Computed values

| compound | space group | method | remark | result |
|---|---|---|---|---|
| tetragonal barium titanium oxide | - | revPBE | doubtful | hole mass (harmonic mean over directions) 1.180 m_e |
| ZrHf$_3$O$_8$ | #115 | r2SCAN meta-GGA | - | volume 11.0 Å³ per atom |